| Compound | Space group | Functional | Result |
|---|---|---|---|
| HgCu2SiTeS3 | #8 | DFT (r2SCAN) | centre of gravity of the occupied Te 5s states with respect to the top of the valence band -11.67 eV; Te 5p orbital occupancy per atom 4.6; centre of gravity of the occupied Te 5p states with respect to the top of the valence band -3.13 eV; S 3p orbital occupancy per atom 4.8; centre of gravity of the occupied S 3p states with respect to the top of the valence band -4.21 eV |
| LaHI2 | R3m | hybrid DFT (HSE06) | computed E_gap 4.01 eV |
| ScNiCu4 | F-43m | DFT (r2SCAN) | average net Bader charge per Sc atom 1.60 e; average net Bader charge per Ni atom -0.33 e; average net Bader charge per Cu atom -0.32 e |
| Pd2Ag3Au6 | C2/m | DFT (r2SCAN) | elastic stiffness constant C11 199 GPa; elastic stiffness constant C12 113 GPa; elastic stiffness constant C13 116 GPa; elastic stiffness constant C22 182 GPa; elastic stiffness constant C23 133 GPa; elastic stiffness constant C33 186 GPa |